Computed values

According to WC, a (110)-oriented surface of FePt2Zn [P4/mmm] (thickness t = 3.9 Å) (remark: doubtful) has a spin polarization near EF of -48.80 %.
At the r2SCAN+rVV10 level, a (110)-oriented surface of LaYAl2 [P4/mmm] (thickness t = 15.5 Å) shows a mean density of states in a window of roughly ±0.2 eV centred on EF of 0.444 states/eV per atom.
At the r2SCAN meta-GGA level, MoCo3SiGe3 [P1] shows a V/N of 13 Å³ per atom.
According to r2SCAN meta-GGA, a (010)-oriented surface of ScCoTiSi2 [C2/m] (thickness t = 3.9 Å) has an avg. NN distance rNN of 2.357 angstrom, a film thickness (nucleus to nucleus) of 2.659 angstrom and a minimum distance between any two atoms of 2.234 angstrom.
At the r2SCAN meta-GGA level, Pd substituting for Rh (site 2 of 2) in RhSi3As2 [P1] (1 in 6) shows a substitution energy E_sub of 1.1 eV.
According to HISS, the (001) surface of Ag4TeO5 [I4/m] (3.9 Å film) (remark: doubtful: this k-mesh is coarse for a metal) has an electron affinity (EA) of 4.9 eV.
At the PBEsol+D3 level, HgZn2CdS4 [Pm] shows a calculated Eg of 0.8 eV.
At the vdW-DF-C09 level, the (110) surface of CaYAuAg [F-43m] (5.0 Å film) shows a mean density of states in a window of roughly ±0.2 eV centred on EF of 0.867 states/eV per atom.